Calculated properties

In experiments on BeO (P63mc), the highest zone-centre phonon is 1097 cm⁻¹ (bromellite, Raman). Within r2SCAN, bromellite (BeO) is found to have a dominant Raman peak position (shifts > 50 cm⁻¹) of 695 cm-1, a scattering efficiency S of the strongest band at Raman shifts above 50 cm⁻¹ of 5.6 10⁻⁹ per cm and steradian, a Raman efficiency summed over all non-longitudinal modes above 50 cm⁻¹ of 13.4 10⁻⁹ per cm and steradian, a fraction of the total integrated Raman intensity in the strongest peak of 42 % and a frequency of the highest optical mode at q = 0 neglecting LO–TO splitting of 897 cm-1.
Within r2SCAN, PbSnO3 (R-3) is found to have a dominant Raman peak position (shifts > 50 cm⁻¹) of 111 cm-1, a scattering efficiency S of the strongest band at Raman shifts above 50 cm⁻¹ of 545.6 10⁻⁹ per cm and steradian, a Raman efficiency summed over all non-longitudinal modes above 50 cm⁻¹ of 1061.2 10⁻⁹ per cm and steradian, an integrated intensity of the strongest Raman peak relative to the total above 50 cm⁻¹ (LO modes excluded) of 51 % and a frequency of the highest optical mode at q = 0 neglecting LO–TO splitting of 641 cm-1.
Within r2SCAN+rVV10, Nb2O5 (C2/m) (remark: with a line 98% as strong at 321 cm⁻¹) is found to have a dominant Raman peak position (shifts > 50 cm⁻¹) of 795 cm-1.
Within r2SCAN, Ba3WO6 (R-3) (remark: with a line 81% as strong at 416 cm⁻¹) is found to have a dominant Raman peak position (shifts > 50 cm⁻¹) of 134 cm-1.
LaAl2 (P6/mmm) was studied in r2SCAN, where its dominant Raman peak position (shifts > 50 cm⁻¹) equals 382 cm-1 and its frequency of the highest optical mode at q = 0 neglecting LO–TO splitting equals 382 cm-1.